Simulation summary

Crystal & Case & Functional & Remark & Overall reaction energy per atom removed [eV] \\
\hline
bare rutile SnO2(110) & reaction Sn* + 4 Htfac(g) → Sn vacancy holding 4 H + Sn(tfac)4(g) (tfac = trifluoroacetylacetonate) at a top Sn atom (originally bonded to 5 O), 1.29 nm² cell & RPBE//r2SCAN+rVV10 & r2SCAN+rVV10 missed its lab check on which materials etch; sensitive to the slab's thickness & 0.21 \\